- bare W(110), reaction [C6H5N]H* + Mo(NMe2)4 → [C6H5N]Mo(NMe2)3* + HNMe2 (Mo(NMe2)4 = tetrakis(dimethylamido)molybdenum) at a full inhibitor layer of aniline (bound by aniline → C6H6N* + ½ H2; 2.0 per nm²), 1.48 nm² cell: r2SCAN+rVV10 (remark: not checked against measurements) transition-state energy (relative to the separated reactants) 0.01 eV, activation barrier (from the adsorbed state) 0.97 eV, reaction energy (from the separated reactants to the adsorbed products) -1.40 eV, reaction energy (from the separated reactants to the separated products) -1.25 eV
- bare ruthenium(0001), reaction MoCl5 → MoCl4* + Cl* at a full inhibitor layer of acetic acid (bound by AcOH → C2H3O2* + ½ H2; 7.6 per nm²), less one molecule per cell,, 1.57 nm² cell: optB88-vdW//r2SCAN+rVV10 (remark: not checked against measurements; from a constrained structure, not a true saddle; the inhibitors move aside, over an unknown barrier; the top may be a constrained point on the way into the layer) transition-state energy (relative to the separated reactants) -0.97 eV, shift of the transition-state energy by the inhibitor (inhibited less uninhibited surface, each at its best site) 3.99 eV
- amorphous SiO2 surface with an OH density of 4.1 nm⁻², reaction O-[C3H9Si]* + TaCl5 → O-TaCl4* + [C3H9Si]Cl at a full inhibitor layer of (dimethylamino)trimethylsilane (bound by SiMe3(NMe2) + H* → SiC3H9* + C2H7N; 2.8 per nm²), 1.45 nm² cell: optB88-vdW//r2SCAN+rVV10 (remark: not checked against measurements; an unconfirmed saddle; one patch of a glass that a learned potential made; the slab has a lower form) transition-state energy (relative to the separated reactants) 0.83 eV, activation barrier (from the adsorbed state) 1.56 eV
- bare copper(111), reaction [C4H9S]* + HfCp(NMe2)3 → NMe2* + [C4H9S]Hf(C5H5)(NMe2)2* (HfCp(NMe2)3 = (cyclopentadienyl)tris(dimethylamido)hafnium) at a full inhibitor layer of diethyl sulfide (bound by Et2S → C4H9S* + ½ H2; 2.7 per nm²), 1.48 nm² cell: r2SCAN+rVV10 (remark: not checked against measurements; an unconfirmed saddle) transition-state energy (relative to the separated reactants) 1.38 eV, activation barrier (from the adsorbed state) 2.12 eV
- amorphous Si3N4 with 4.3×10¹⁴ cm⁻² NH2 and 4.3×10¹⁴ cm⁻² NH, reaction N-H* + MoO2Cl2 → N-MoO2Cl* + HCl at a full inhibitor layer of benzenethiol (bound by PhSH + NH2* → C6H5S* + NH3; 3.4 per nm²), less one molecule per cell,, 1.16 nm² cell: HSE06-D3(BJ)//r2SCAN+rVV10 (remark: not checked against measurements; its edge-sharing tetrahedra may be unusually reactive; one patch of a glass that a learned potential made; the slab has a lower form) transition-state energy (relative to the separated reactants) 0.12 eV, activation barrier (from the adsorbed state) 1.36 eV
- bare molybdenum(110), reaction Mo-[C5H13O2Si]* + MoO2Cl2 → Mo-MoOCl2(O[C5H13O2Si])* at a full inhibitor layer of trimethoxy(propyl)silane (bound by Si(nPr)(OMe)3 → SiC5H13O2* + CH2O* + ½ H2; 2.0 per nm²), 1.54 nm² cell: rev-vdW-DF2//r2SCAN+rVV10 (remark: not checked against measurements; the top may be a constrained point on the way into the layer) transition-state energy (relative to the separated reactants) -0.49 eV
- amorphous Al2O3 surface with an OH density of 7.2 nm⁻², reaction InCp → In* + C5H5* (InCp = (cyclopentadienyl)indium), 1.11 nm² cell: optB88-vdW//r2SCAN+rVV10 (remark: r2SCAN+rVV10 missed its lab check on barriers; a higher saddle may lie on the way; one patch of a glass that a learned potential made; other bonds change too; the slab has a lower form) transition-state energy (relative to the separated reactants) -0.08 eV
- clean TiN (100) facet, reaction [C2H6N]* + Mo(C6H6)2 → [C2H6N]Mo(C6H6)* + C6H6 at a full inhibitor layer of bis(dimethylamino)dimethylsilane (bound by SiMe2(NMe2)2 → SiC4H12N* + C2H6N*; 1.1 per nm²), 1.78 nm² cell: optB88-vdW//r2SCAN+rVV10 (remark: not checked against measurements; a structure isn't fully relaxed; from a constrained structure, not a true saddle; the true top may be higher) transition-state energy (relative to the separated reactants) 1.25 eV